Computed values

Al2InP3 (P6_322) by r2SCAN => a-axis lattice constant 6.405 Å, c-axis lattice parameter 6.022 Å, density ρ 4.062 g/cm^3, average nearest-neighbour interatomic distance 2.579 Å, smallest first-neighbour distance of aluminum 2.545 Å, distance from aluminum to the furthest atom in its first coordination sphere 2.647 Å